Simulation summary

| Crystal | Case | Functional | Remark | Result |
|---|---|---|---|---|
| amorphous InGaZnO_x (In/Ga/Zn molar ratio 3/1/1) | O atom (bonded to 3 In and 1 Ga at 1.88 to 2.38 Å), defect-free, melt-quenched sample 1 | LAK on r2SCAN geometries | such values missed their lab check; a learned potential made the glass | ¹⁷O quadrupolar coupling constant C_Q -2.05 MHz |
| the reaction Ni(PF3)4* → Ni(PF3)3* + PF3* on Ni/Si-terminated NiSi(111) precovered with 13.0 Si per nm² | 1.54 nm² cell | r2SCAN+rVV10//rev-vdW-DF2 | the same calculation in rev-vdW-DF2 missed its lab check on clean surfaces' barriers; the surface itself rearranges; the search may have missed a lower arrangement of the layer | energy barrier for the surface reaction from the adsorbed initial state 0.84 eV; reverse activation energy relative to the separately adsorbed products 1.30 eV; E<sub>TS</sub> relative to the gas-phase reactant 0.23 eV |
| amorphous Al<sub>2</sub>O<sub>3</sub> surface with an OH density of 7.2 nm⁻² | reaction [C5H7O2]* + Ru(EtCp)2 → EtCp* + [C5H7O2]Ru(EtCp)* (Ru(EtCp)2 = bis(ethylcyclopentadienyl)ruthenium) at a full inhibitor layer of acetylacetone (enol) (bound by Hacac + OH* → C5H7O2* + H2O; 3.6 per nm²), less one molecule per cell,, 1.11 nm² supercell | ωB97M-V//r2SCAN+rVV10 | not checked against measurements; from a constrained structure, not a true saddle; one patch of a glass that a learned potential made; the slab has a lower form | energy of the transition state with respect to the separated reactants 5.24 eV; activation energy from the adsorbed state 6.11 eV |
| atomic I on Si-terminated IrSi(011) (axes b < a < c) | - | r2SCAN+rVV10//rev-vdW-DF2 | the same calculation in rev-vdW-DF2 missed its lab check on binding energies | Gibbs adsorption energy within the harmonic approximation at 200 °C and 10 Pa -1.68 eV; Gibbs adsorption energy within the harmonic approximation at 300 °C and 10 Pa -1.48 eV; Gibbs adsorption energy within the harmonic approximation at 400 °C and 10 Pa -1.28 eV |
| oxygen vacancy in a stack of a-Al<sub>2</sub>O<sub>3</sub> between two TiN(001) electrodes | 3.5 angstrom from the electrode's outer atomic plane at interface no. 2, inside non-crystalline Al<sub>2</sub>O<sub>3</sub>, bonding partners 3 Al, 8.6×10¹³ per square centimetre | LAK | one site in one model; unstable Bader basins | ΔN<sub>Bader</sub> of the electrode due to the defect (positive for electrons gained) 0.00 |
| amorphous InGaZnO_x (In/Ga/Zn molar ratio 4/1/1) | O atom (bonded to 4 In; 3.04 Å from the defect) at an O vacancy holding one H (charge +1; as H on metal; the missing O was bonded to 2 In, 1 Ga and 1 Zn; nearest metals In at 2.1 Å, Ga at 2.1 Å, In at 2.2 Å, Zn at 2.4 Å and Zn at 3.4 Å) | LAK on r2SCAN geometries | such values missed their lab check; a learned potential made the glass | ¹⁷O quadrupolar coupling constant C_Q 2.31 MHz |
| the product complex of the gas-phase protolysis IrF6 + HI → IrF5I + HF | quartet | PW6B95-D3(BJ)//ωB97X-D3(BJ) | not checked against measurements; strong spin-orbit coupling is left out | enthalpy at 298 K with respect to the infinitely separated reactants -114.0 kJ/mol |
| a Si dangling bond (backed by three O) with added S near the interface of SiO2 on Si(001) | 3.1 Å into the amorphous SiO2 from interface 1 | HSE06 | one site in one model | total spin magnetic moment (q = 0) 1 μB; distance from the S atom to its nearest bonded neighbor, Si, in the 0 charge state 2.12 Å; intrinsic atomic orbital (IAO) partial charge of S in charge state 0 -0.18 e; largest local magnetic moment by Hirshfeld analysis, on S, charge state 0 0.87 μB |